Simulation summary

| formula | space group | functional | result |
|---|---|---|---|
| BiAg2BaAs | P4/nmm, tetragonal | r²SCAN+rVV10 | Bi 6p orbital occupancy per atom 3.7; E_F-referenced center of mass of the occupied Bi 6p partial DOS -2.89 eV; As 4s orbital occupancy per atom 1.8; E_F-referenced center of mass of the occupied As 4s partial DOS -10.80 eV; As 4p orbital occupancy per atom 4.5; E_F-referenced center of mass of the occupied As 4p partial DOS -2.52 eV |
| GaZnCa | P63/mmc, hexagonal | r2SCAN | Zn 3d orbital occupancy per atom 10; E_F-referenced center of mass of the occupied Zn 3d partial DOS -7.43 eV; Ga 4s orbital occupancy per atom 1.6; E_F-referenced center of mass of the occupied Ga 4s partial DOS -6.25 eV; Ga 4p orbital occupancy per atom 3.4; E_F-referenced center of mass of the occupied Ga 4p partial DOS -1.93 eV |
| C9H6Cd2Cl3N7 | P21, monoclinic | r²SCAN+rVV10 | Cd 4d orbital occupancy per atom 10; occupied Cd 4d band center relative to the valence band maximum -6.52 eV; C 2p orbital occupancy per atom 2.7; occupied C 2p band center relative to the valence band maximum -4.90 eV; N 2p orbital occupancy per atom 3.4; occupied N 2p band center relative to the valence band maximum -4.54 eV |
| YScPd4Ga2 | P-6m2 | r2SCAN | Y 4d orbital occupancy per atom 1.9; E_F-referenced center of mass of the occupied Y 4d partial DOS -2.57 eV; Sc 3d orbital occupancy per atom 1.6; E_F-referenced center of mass of the occupied Sc 3d partial DOS -2.30 eV; Pd 4d orbital occupancy per atom 9.3; E_F-referenced center of mass of the occupied Pd 4d partial DOS -3.48 eV |
| Pd3MgCa4 | I4/mcm, tetragonal | r2SCAN | Pd 4d orbital occupancy per atom 9.7; E_F-referenced center of mass of the occupied Pd 4d partial DOS -2.97 eV |
| IrNi2W | I-4m2, tetragonal | r2SCAN | W 5d orbital occupancy per atom 4.9; E_F-referenced center of mass of the occupied W 5d partial DOS -3.71 eV; Ni 3d orbital occupancy per atom 8.8; E_F-referenced center of mass of the occupied Ni 3d partial DOS -2.18 eV; Ir 5d orbital occupancy per atom 7.9; E_F-referenced center of mass of the occupied Ir 5d partial DOS -3.89 eV |
| V3Ru | Fm-3m | r2SCAN | V 3d orbital occupancy per atom 3.9; E_F-referenced center of mass of the occupied V 3d partial DOS -1.74 eV; Ru 4d orbital occupancy per atom 7.3; E_F-referenced center of mass of the occupied Ru 4d partial DOS -3.36 eV |
| Ga4Ni3MnY2 | P-4m2, tetragonal | r2SCAN | Y 4d orbital occupancy per atom 2.1; E_F-referenced center of mass of the occupied Y 4d partial DOS -2.42 eV; Mn 3d orbital occupancy per atom 5.5; E_F-referenced center of mass of the occupied Mn 3d partial DOS -3.03 eV; Ni 3d orbital occupancy per atom 8.9; E_F-referenced center of mass of the occupied Ni 3d partial DOS -1.87 eV |
| RuC4O4 | Ibam, orthorhombic | r²SCAN+rVV10 | Ru 4d orbital occupancy per atom 7.1; occupied Ru 4d band center relative to the valence band maximum -3.05 eV; C 2p orbital occupancy per atom 2.1; occupied C 2p band center relative to the valence band maximum -6.78 eV; O 2p orbital occupancy per atom 4.4; occupied O 2p band center relative to the valence band maximum -7.17 eV |
| C12H12ClCuN4O4S4 | P-1 | r²SCAN+rVV10 | Cu 3d orbital occupancy per atom 9.6; occupied Cu 3d band center relative to the valence band maximum -0.69 eV; C 2p orbital occupancy per atom 2.7; occupied C 2p band center relative to the valence band maximum -5.75 eV; O 2p orbital occupancy per atom 4.7; occupied O 2p band center relative to the valence band maximum -3.74 eV |
| PdBr3 | C2/c, monoclinic | r²SCAN+rVV10 | Pd 4d orbital occupancy per atom 8.7; occupied Pd 4d band center relative to the valence band maximum -3.05 eV; Br 4p orbital occupancy per atom 5.2; occupied Br 4p band center relative to the valence band maximum -2.34 eV |
| AuPt2La6N | P21/c, monoclinic | r2SCAN | Au 5d orbital occupancy per atom 9.5; E_F-referenced center of mass of the occupied Au 5d partial DOS -5.39 eV; N 2p orbital occupancy per atom 3.9; E_F-referenced center of mass of the occupied N 2p partial DOS -3.06 eV |
| WV2Ti | P4/mmm, tetragonal | r2SCAN | Ti 3d orbital occupancy per atom 2.9; E_F-referenced center of mass of the occupied Ti 3d partial DOS -1.52 eV; V 3d orbital occupancy per atom 3.9; E_F-referenced center of mass of the occupied V 3d partial DOS -1.44 eV; W 5d orbital occupancy per atom 5.1; E_F-referenced center of mass of the occupied W 5d partial DOS -2.05 eV |
| Sc7C2Cl10 | C2/m | r2SCAN | Sc 3d orbital occupancy per atom 1.6; E_F-referenced center of mass of the occupied Sc 3d partial DOS -3.59 eV; C 2p orbital occupancy per atom 3.5; E_F-referenced center of mass of the occupied C 2p partial DOS -2.77 eV; Cl 3p orbital occupancy per atom 5.4; E_F-referenced center of mass of the occupied Cl 3p partial DOS -5.83 eV |
| In3Sc2Y3 | Immm, orthorhombic | r2SCAN | In 5p orbital occupancy per atom 2.4; E_F-referenced center of mass of the occupied In 5p partial DOS -1.96 eV |
| Zn16CuZr2 | R3m, rhombohedral | r2SCAN | Zr 4d orbital occupancy per atom 3.8; E_F-referenced center of mass of the occupied Zr 4d partial DOS -1.91 eV; Cu 3d orbital occupancy per atom 9.8; E_F-referenced center of mass of the occupied Cu 3d partial DOS -3.24 eV; Zn 3d orbital occupancy per atom 10; E_F-referenced center of mass of the occupied Zn 3d partial DOS -7.93 eV |
| Sc6BiTe5 | C2/m, monoclinic | r²SCAN+rVV10 | Te 5s orbital occupancy per atom 1.7; E_F-referenced center of mass of the occupied Te 5s partial DOS -12.95 eV; Te 5p orbital occupancy per atom 4.7; E_F-referenced center of mass of the occupied Te 5p partial DOS -4.64 eV |
| Al2GaCu5 | I4/mmm, tetragonal | r2SCAN | Al 3p orbital occupancy per atom 2.6; E_F-referenced center of mass of the occupied Al 3p partial DOS -4.64 eV |
| hexagonal FeLuO3 | P63cm, hexagonal | r²SCAN+U | O 2p orbital occupancy per atom 5.1; occupied O 2p band center relative to the valence band maximum -2.84 eV |
| Zn2PtLa | Cmcm, orthorhombic | r2SCAN | La 5d orbital occupancy per atom 2.6; E_F-referenced center of mass of the occupied La 5d partial DOS -2.70 eV; La 4f orbital occupancy per atom 0.2; E_F-referenced center of mass of the occupied La 4f partial DOS -1.96 eV; Pt 5d orbital occupancy per atom 9.1; E_F-referenced center of mass of the occupied Pt 5d partial DOS -3.56 eV |
| Co3Cu2Ga8 | Cmmm | r2SCAN | Ga 4p orbital occupancy per atom 2.2; E_F-referenced center of mass of the occupied Ga 4p partial DOS -4.02 eV |
| BiAu4Ca | F-43m, cubic | r2SCAN | Au 5d orbital occupancy per atom 9.8; E_F-referenced center of mass of the occupied Au 5d partial DOS -4.35 eV; Bi 6s orbital occupancy per atom 1.9; E_F-referenced center of mass of the occupied Bi 6s partial DOS -10.85 eV; Bi 6p orbital occupancy per atom 3.8; E_F-referenced center of mass of the occupied Bi 6p partial DOS -2.68 eV |
| FeLuB4 | Pbam, orthorhombic | r2SCAN | Lu 5d orbital occupancy per atom 2.2; E_F-referenced center of mass of the occupied Lu 5d partial DOS -4.72 eV; Lu 4f orbital occupancy per atom 14; E_F-referenced center of mass of the occupied Lu 4f partial DOS -4.44 eV; Fe 3d orbital occupancy per atom 6.7; E_F-referenced center of mass of the occupied Fe 3d partial DOS -2.61 eV |
| Al2FeTa3C | Fd-3m, cubic | r2SCAN | C 2p orbital occupancy per atom 3.3; E_F-referenced center of mass of the occupied C 2p partial DOS -4.71 eV |
| GaCuTi4N2 | P-6m2, hexagonal | r2SCAN | Ga 4p orbital occupancy per atom 2.3; E_F-referenced center of mass of the occupied Ga 4p partial DOS -2.94 eV; N 2p orbital occupancy per atom 4.1; E_F-referenced center of mass of the occupied N 2p partial DOS -5.55 eV |
| V6CS2 | C2/m, monoclinic | r2SCAN | V 3d orbital occupancy per atom 4.0; E_F-referenced center of mass of the occupied V 3d partial DOS -2.37 eV; C 2p orbital occupancy per atom 3.4; E_F-referenced center of mass of the occupied C 2p partial DOS -4.69 eV; S 3p orbital occupancy per atom 4.4; E_F-referenced center of mass of the occupied S 3p partial DOS -6.91 eV |
| La2PdPtCu | P21/m | r2SCAN | Pt 5d orbital occupancy per atom 9.0; E_F-referenced center of mass of the occupied Pt 5d partial DOS -3.40 eV; Cu 3d orbital occupancy per atom 9.7; E_F-referenced center of mass of the occupied Cu 3d partial DOS -2.62 eV |
| Zr5TiGa3 | P63/mcm | r2SCAN | Zr 4d orbital occupancy per atom 3.1; E_F-referenced center of mass of the occupied Zr 4d partial DOS -1.52 eV; Ti 3d orbital occupancy per atom 2.8; E_F-referenced center of mass of the occupied Ti 3d partial DOS -1.29 eV; Ga 4s orbital occupancy per atom 1.1; E_F-referenced center of mass of the occupied Ga 4s partial DOS -6.62 eV |
| Na2Cu(SO4)2·6H2O | P21/c, monoclinic | r²SCAN+U | Cu 3d orbital occupancy per atom 9.2; occupied Cu 3d band center relative to the valence band maximum -2.92 eV; H 1s orbital occupancy per atom 0.4; occupied H 1s band center relative to the valence band maximum -7.03 eV; S 3p orbital occupancy per atom 1.2; occupied S 3p band center relative to the valence band maximum -5.87 eV |
| NaNbO7Se2 | Cmc21, orthorhombic | r²SCAN+rVV10 | Nb 4d orbital occupancy per atom 2.6; occupied Nb 4d band center relative to the valence band maximum -4.19 eV; Se 4p orbital occupancy per atom 2.1; occupied Se 4p band center relative to the valence band maximum -4.87 eV; O 2p orbital occupancy per atom 4.9; occupied O 2p band center relative to the valence band maximum -2.78 eV |
| C2H3N3OS | P-1 | r²SCAN+rVV10 | N 2p orbital occupancy per atom 3.7; occupied N 2p band center relative to the valence band maximum -5.98 eV; S 3p orbital occupancy per atom 3.9; occupied S 3p band center relative to the valence band maximum -3.86 eV |
| BaRuTeO6 | P312 | r2SCAN | Ba 5p orbital occupancy per atom 5.9; occupied Ba 5p band center relative to the valence band maximum -11.99 eV; Ru 4d orbital occupancy per atom 5.8; occupied Ru 4d band center relative to the valence band maximum -3.74 eV; Te 5s orbital occupancy per atom 0.8; occupied Te 5s band center relative to the valence band maximum -10.65 eV |